First-principles data

Compound & Symmetry & Functional & Result \\
\hline
NiGaSn & F-43m & DFT-PBEsol & V/N 17.1 Å^3/atom \\
TiVGaC & P$\bar{3}$m1, #164 & phonons alone in r2SCAN, at 300 K & electronic mean free path ℓ at T = 300 K from r²SCAN, with any spin–orbit coupling correction included 9.2 nm; resistivity due to phonon scattering at 300 K, calculated with the r2SCAN functional and any correction for spin-orbit interaction 32.00 μΩ·cm \\